Sn3NiCu5Sb3 (space group #146) | TPSS (remark: doubtful: it includes the strain energy of another functional's geometry) | energy of mixing ΔE_mix (reference states: Ni2SnSb and Cu2SnSb, both in space group P-6m2): 1.562 meV atom⁻¹